DFT results

Co2SbAsS2 (P21), +3% uniaxial strain along [001], other dimensions held; r²SCAN (remark: without LO-TO splitting); highest optical phonon frequency at Γ 382 cm^-1
MoSi2-type Ti2Pd (I4/mmm), +0.75% biaxial strain in the (110) plane; PET-MAD-S 1.6 (machine-learned potential) (remark: without LO-TO splitting); highest optical phonon frequency at Γ 309 cm^-1
Zr2InN (P63/mmc), +2% biaxial strain in the (11-20) plane, other dimensions held; GGA-PBEsol (remark: without LO-TO splitting); highest optical phonon frequency at Γ 514 cm^-1
VNi₆Bi (P4/mmm), biaxially strained by -2% in the (001) plane; HSE (remark: without LO-TO splitting); highest optical phonon frequency at Γ 293 cm^-1